DFT results

1. S-modified Mo(110) (7.2 S nm⁻² added to the bare surface), recoil ejection of MoS from the surface, outward-normal kick to the whole MoS group incl. shared ligands, 10 Mo-Mo, 1 Mo-S and 3 S-Mo bonds to the surface, Mo 1.72 Å below the highest atom, 0.84 nm² cell, 0 K, single trajectory at 11.58 eV recoil: r²SCAN molecular dynamics change in MoS height from 0 to 13.98 fs 0.560 Å, change in MoS height from 0 to 27.99 fs 1.06 Å, change in MoS height from 0 to 43.03 fs 1.53 Å, change in MoS height from 0 to 60.42 fs 2.01 Å, change in MoS height from 0 to 84.27 fs 2.58 Å, change in MoS height from 0 to 108.74 fs 3.08 Å